DFT (r2SCAN) predicts that the V_Rh–Br complex in orthorhombic RhSi (Pnma) (bromine with 6 Si and 1 Rh in its coordination shell) has a nearest Br–Si separation of 2.37 Å, a nearest Br–Rh separation of 2.46 Å and a d(Br–V_Rh) with the vacancy at the nearest ideal Rh site of 0.62 Å.